Simulation summary

DFT (r2SCAN) predicts that an O atom (bonded to 2 In and 2 Ga; 2.59 Å from the defect) at an O vacancy holding two H (charge 0; as two H on metals; the missing O was bonded to 3 In and 1 Zn; nearest metals Zn at 1.9 Å, In at 2.2 Å, In at 2.2 Å, In at 2.3 Å and Zn at 3.0 Å) in amorphous InGaZnO4 (remark: such values missed their lab check; a learned potential made the glass; the sign means little, as η is near 1) has a quadrupole coupling C_Q of ¹⁷O of 2.42 MHz and a field-gradient asymmetry η of 0.94.

HSE06 on r2SCAN geometries gives an O atom (bonded to 2 In and 1 Zn; 3.88 Å from the defect) at an O vacancy holding one H (charge -1; as H on metal; the missing O was bonded to 1 In, 1 Ga and 2 Zn; nearest metals Ga at 1.7 Å, Zn at 2.1 Å, In at 2.5 Å, Zn at 2.9 Å and Zn at 3.5 Å) in amorphous multicomponent oxide with In, Ga and Zn cations in a mole ratio of 4:2:3 (remark: such values missed their lab check; a learned potential made the glass; it may ionize in a larger cell; metals trap two of the electrons, and in HSE06 such forms are almost never as stable as charge +1) a quadrupole coupling C_Q of ¹⁷O of 5.27 MHz.

DFT (r2SCAN) predicts that an O atom (bonded to 2 In and 1 Ga; 2.61 Å from the defect) at an O vacancy holding one H (charge -1; as H on metal; the missing O was bonded to 1 In and 2 Ga; nearest metals In at 1.5 Å, Ga at 1.7 Å, Ga at 2.7 Å, Ga at 3.5 Å and In at 3.7 Å) in indium gallium oxide (amorphous, 1 In per 1 Ga) (remark: such values missed their lab check; a learned potential made the glass; metals trap two of the electrons, and in HSE06 such forms are almost never as stable as charge +1) has a quadrupole coupling C_Q of ¹⁷O of 4.34 MHz and a field-gradient asymmetry η of 0.81.

LAK on r2SCAN geometries gives an O atom (bonded to 1 Ga and 3 Zn; 3.84 Å from the defect) at an O vacancy (charge 0; the missing O was bonded to 4 Zn; nearest metals Zn at 1.5 Å, Zn at 1.8 Å, Zn at 1.9 Å, Zn at 3.2 Å and Zn at 3.3 Å) in amorphous In-Ga-Zn oxide (In:Ga:Zn = 1:1:4) (remark: such values missed their lab check; a learned potential made the glass) a quadrupole coupling C_Q of ¹⁷O of -2.44 MHz.

DFT (r2SCAN) gives an O atom (bonded to 3 In and 1 Zn; 2.51 Å from the defect) at an O vacancy holding two H (charge +2; as one H on metal and a hydroxyl; the missing O was bonded to 3 In and 1 Zn; nearest metals Zn at 1.9 Å, In at 2.1 Å, In at 2.2 Å, In at 2.4 Å and In at 3.6 Å) in amorphous In-Ga-Zn oxide (In:Ga:Zn = 4:1:1) (remark: such values missed their lab check; a learned potential made the glass) a quadrupole coupling C_Q of ¹⁷O of 3.38 MHz and a field-gradient asymmetry η of 0.48.

LAK on r2SCAN geometries predicts that an O atom (bonded to 3 In and 1 Ga; 2.99 Å from the defect) at an O vacancy (charge +2; the missing O was bonded to 3 In and 1 Ga; nearest metals In at 2.2 Å, Ga at 2.3 Å, In at 2.3 Å, In at 2.8 Å and Ga at 3.1 Å) in indium gallium oxide (amorphous, 3 In per 1 Ga) (remark: such values missed their lab check; a learned potential made the glass) has a quadrupole coupling C_Q of ¹⁷O of 2.89 MHz.

HSE06 on r2SCAN geometries predicts that an O atom (bonded to 1 Ga and 2 Zn at 1.87 to 1.94 Å) in amorphous multicomponent oxide with In, Ga and Zn cations in a mole ratio of 1:2:1 (pristine, quenched model 4) (remark: such values missed their lab check; a learned potential made the glass) has a quadrupole coupling C_Q of ¹⁷O of 3.34 MHz.

DFT (r2SCAN) predicts that an O atom (bonded to 2 In and 1 Zn at 1.97 to 2.09 Å) in amorphous In-Ga-Zn oxide (In:Ga:Zn = 2:2:1) (defect-free, quenched sample 5) (remark: such values missed their lab check; a learned potential made the glass) has a quadrupole coupling C_Q of ¹⁷O of 4.29 MHz and a field-gradient asymmetry η of 0.31.

HSE06 on r2SCAN geometries gives an O atom (bonded to 2 Ga and 2 Zn at 1.87 to 2.21 Å) in gallium zinc oxide (amorphous, 1 Ga per 2 Zn) (pristine, quenched model 2) (remark: such values missed their lab check; a learned potential made the glass) a quadrupole coupling C_Q of ¹⁷O of 1.64 MHz.

r2SCAN with semicore states gives an O atom (bonded to 3 In and 1 Zn at 2.12 to 2.37 Å) in amorphous multicomponent oxide with In, Ga and Zn cations in a mole ratio of 2:1:1 (pristine, quenched model 5) (remark: such values missed their lab check; a learned potential made the glass) a quadrupole coupling C_Q of ¹⁷O of -3.13 MHz.

DFT (r2SCAN) predicts that an O atom (bonded to 2 In and 2 Zn at 1.93 to 2.29 Å) in amorphous multicomponent oxide with In, Ga and Zn cations in a mole ratio of 3:1:2 (pristine, quenched model 3) (remark: such values missed their lab check; a learned potential made the glass) has a quadrupole coupling C_Q of ¹⁷O of -1.83 MHz and a field-gradient asymmetry η of 0.38.

HSE06 on r2SCAN geometries predicts that an O atom (bonded to 3 Ga at 1.84 to 2.04 Å) in amorphous multicomponent oxide with In, Ga and Zn cations in a mole ratio of 1:4:1 (pristine, quenched model 1) (remark: such values missed their lab check; a learned potential made the glass) has a quadrupole coupling C_Q of ¹⁷O of 6.58 MHz.

LAK on r2SCAN geometries predicts that an O atom (bonded to 1 In and 2 Zn; 3.97 Å from the defect) at interstitial H (charge -1; as H on metal; nearest metals Ga at 1.7 Å, Zn at 2.0 Å, Zn at 2.4 Å, Zn at 2.8 Å and Zn at 3.2 Å) in amorphous multicomponent oxide with In, Ga and Zn cations in a mole ratio of 2:1:3 (remark: such values missed their lab check; a learned potential made the glass; usually not the lowest form at this charge) has a quadrupole coupling C_Q of ¹⁷O of 5.07 MHz.

HSE06 on r2SCAN geometries gives an O atom (neighbours Ga at 1.83 Å (which has 3 O), Ga at 1.94 Å (4 O), Zn at 2.07 Å (4 O); 1.97 Å from the defect) at an O vacancy holding one H (charge +1; as H on metal; the missing O was bonded to 3 Ga; nearest metals Ga at 1.7 Å, Ga at 1.9 Å, Ga at 2.0 Å, Zn at 3.5 Å and Zn at 3.5 Å) in amorphous In-Ga-Zn oxide (In:Ga:Zn = 1:3:2) (remark: such values missed their lab check; a learned potential made the glass) a quadrupole coupling C_Q of ¹⁷O of 6.61 MHz and a field-gradient asymmetry η of 0.30.

DFT (r2SCAN) gives an O atom (bonded to 3 In at 2.07 to 2.21 Å) in indium gallium oxide (amorphous, 2 In per 1 Ga) (pristine, quenched model 1) (remark: such values missed their lab check; a learned potential made the glass) a quadrupole coupling C_Q of ¹⁷O of 3.90 MHz and a field-gradient asymmetry η of 0.23.

DFT (r2SCAN) predicts that an O atom (bonded to 2 In, 1 Ga and 1 Zn; 2.73 Å from the defect) at interstitial H (charge -1; as H on metal; nearest metals In at 1.7 Å, Zn at 2.8 Å, In at 3.1 Å, Ga at 3.2 Å and Ga at 3.2 Å) in amorphous multicomponent oxide with In, Ga and Zn cations in a mole ratio of 3:2:1 (remark: such values missed their lab check; a learned potential made the glass; usually not the lowest form at this charge) has a quadrupole coupling C_Q of ¹⁷O of -3.33 MHz and a field-gradient asymmetry η of 0.43.

LAK on r2SCAN geometries gives an O atom (bonded to 2 Ga and 1 Zn; 2.78 Å from the defect) at interstitial H (charge -1; as H on metal; nearest metals Ga at 1.6 Å, Ga at 2.1 Å, Ga at 3.0 Å, Ga at 3.1 Å and Zn at 3.3 Å) in amorphous Ga-Zn oxide (Ga:Zn = 5:1) (remark: such values missed their lab check; a learned potential made the glass; usually not the lowest form at this charge; includes a lasting rearrangement of the glass) a quadrupole coupling C_Q of ¹⁷O of 4.80 MHz.

DFT (r2SCAN) gives an O atom (bonded to 1 In and 2 Ga; 2.84 Å from the defect) at interstitial H (charge -1; as H on metal; nearest metals Ga at 1.8 Å, In at 2.0 Å, Ga at 2.8 Å, Ga at 3.0 Å and Ga at 3.2 Å) in amorphous multicomponent oxide with In, Ga and Zn cations in a mole ratio of 2:3:1 (remark: such values missed their lab check; a learned potential made the glass; usually not the lowest form at this charge) a quadrupole coupling C_Q of ¹⁷O of 4.64 MHz and a field-gradient asymmetry η of 0.29.

LAK on r2SCAN geometries predicts that an O atom (bonded to 2 In and 2 Zn at 1.89 to 2.26 Å) in indium zinc oxide (amorphous, 1 In per 3 Zn) (pristine, quenched model 3) (remark: such values missed their lab check; a learned potential made the glass) has a quadrupole coupling C_Q of ¹⁷O of 2.05 MHz.

DFT (r2SCAN) predicts that an O atom (bonded to 1 In, 1 Ga and 2 Zn; 3.44 Å from the defect) at an O vacancy holding two H (charge 0; as two H on metals; the missing O was bonded to 3 In and 1 Zn; nearest metals In at 2.1 Å, Zn at 2.3 Å, In at 2.5 Å, In at 2.6 Å and Zn at 3.4 Å) in amorphous In-Ga-Zn oxide (In:Ga:Zn = 1:1:2) (remark: such values missed their lab check; a learned potential made the glass; includes a lasting rearrangement of the glass) has a quadrupole coupling C_Q of ¹⁷O of 1.91 MHz and a field-gradient asymmetry η of 0.49.

r2SCAN with semicore states predicts that an O atom (bonded to 3 In at 2.01 to 2.37 Å) in indium zinc oxide (amorphous, 2 In per 1 Zn) (pristine, quenched model 1) (remark: such values missed their lab check; a learned potential made the glass) has a quadrupole coupling C_Q of ¹⁷O of 4.99 MHz.

DFT (r2SCAN) predicts that an O atom (bonded to 2 In and 1 Ga; to 3 In and 1 Ga without the defect; 2.10 Å from the defect) at interstitial H (charge -1; as a hydroxyl; nearest metals Ga at 2.4 Å, In at 2.5 Å, In at 2.8 Å, Ga at 2.9 Å and Ga at 3.0 Å) in amorphous In-Ga oxide (In:Ga = 1:2) (remark: such values missed their lab check; a learned potential made the glass; it may ionize in a larger cell; metals trap two of the electrons, and in HSE06 such forms are almost never as stable as charge +1) has a quadrupole coupling C_Q of ¹⁷O of 2.48 MHz and a field-gradient asymmetry η of 0.89.

DFT (r2SCAN) predicts that an O atom (bonded to 3 Ga; 2.68 Å from the defect) at an O vacancy holding two H (charge 0; as two H on metals; the missing O was bonded to 4 Ga; nearest metals Ga at 1.8 Å, Ga at 2.1 Å, Ga at 2.2 Å, Ga at 2.3 Å and Ga at 3.2 Å) in a-Ga2O3 (remark: such values missed their lab check; a learned potential made the glass) has a quadrupole coupling C_Q of ¹⁷O of 6.27 MHz and a field-gradient asymmetry η of 0.33.

DFT (r2SCAN) predicts that an O atom (neighbours Ga at 1.87 Å (which has 3 O), In at 2.14 Å (6 O), In at 2.32 Å (5 O); 3.74 Å from the defect) at an O vacancy holding one H (charge -1; as H on metal; the missing O was bonded to 1 Ga and 2 Zn; nearest metals Zn at 2.0 Å, Zn at 2.0 Å, Ga at 2.1 Å, In at 2.6 Å and Ga at 3.3 Å) in amorphous multicomponent oxide with In, Ga and Zn cations in a mole ratio of 5:1:3 (remark: such values missed their lab check; a learned potential made the glass; metals trap two of the electrons, and in HSE06 such forms are almost never as stable as charge +1) has a quadrupole coupling C_Q of ¹⁷O of 2.53 MHz and a field-gradient asymmetry η of 0.79.

LAK on r2SCAN geometries gives an O atom (bonded to 1 In and 3 Zn; 3.74 Å from the defect) at interstitial H (charge -1; as a hydroxyl; nearest metals Zn at 2.4 Å, Zn at 2.4 Å, Zn at 2.6 Å, In at 2.9 Å and In at 3.0 Å) in amorphous In-Ga-Zn oxide (In:Ga:Zn = 2:1:2) (remark: such values missed their lab check; a learned potential made the glass; it may ionize in a larger cell; metals trap two of the electrons, and in HSE06 such forms are almost never as stable as charge +1; includes a lasting rearrangement of the glass) a quadrupole coupling C_Q of ¹⁷O of -2.30 MHz.

LAK on r2SCAN geometries gives an O atom (bonded to 1 In, 1 Ga and 2 Zn; 3.38 Å from the defect) at interstitial H (charge +1; as a hydroxyl; nearest metals Ga at 2.4 Å, In at 2.6 Å, In at 2.6 Å, Zn at 2.7 Å and Zn at 2.9 Å) in amorphous multicomponent oxide with In, Ga and Zn cations in a mole ratio of 1:3:6 (remark: such values missed their lab check; a learned potential made the glass; the sign means little, as η is near 1) a quadrupole coupling C_Q of ¹⁷O of 3.42 MHz.

HSE06 on r2SCAN geometries predicts that an O atom (bonded to 1 In and 3 Zn at 1.94 to 2.12 Å) (the 2nd highest in coupling of 3 such) in indium zinc oxide (amorphous, 1 In per 2 Zn) (pristine, quenched model 1) (remark: such values missed their lab check; a learned potential made the glass; the sign means little, as η is near 1) has a quadrupole coupling C_Q of ¹⁷O of -1.75 MHz.

LAK on r2SCAN geometries gives an O atom (bonded to 2 In and 1 Ga; 3.26 Å from the defect) at an O vacancy holding one H (charge -1; as H on metal; the missing O was bonded to 2 In and 1 Zn; nearest metals Ga at 1.1 Å, Zn at 1.8 Å, Zn at 2.0 Å, In at 3.3 Å and Zn at 3.4 Å) in amorphous In-Ga-Zn oxide (In:Ga:Zn = 3:1:1) (remark: such values missed their lab check; a learned potential made the glass; it may ionize in a larger cell; metals trap two of the electrons, and in HSE06 such forms are almost never as stable as charge +1) a quadrupole coupling C_Q of ¹⁷O of -3.49 MHz.